Calculated properties

crystal & system & method & remark & In 1s XPS binding energy shift (initial-state approximation) referenced to the mean of all In sites in the defect-free film [eV] & initial-state In 1s core-level shift (CLS) from the same atom's binding energy in the pristine structure [eV] \\
\hline
low-density amorphous InGaZnO$_{4}$ (5.53 g/cm³) & In atom (bonded to 6 O; 3.85 Å from the defect) at an O vacancy holding two H (charge 0; as two H on metals; the missing O was bonded to 1 In, 1 Ga and 1 Zn; nearest metals Zn at 2.6 Å, In at 2.6 Å, Ga at 2.7 Å, Zn at 2.9 Å and Zn at 3.2 Å) & DFT (r2SCAN) & not checked against measurements; a learned potential made the glass; with the core hole its sign may differ & -0.13 & 0.10 \\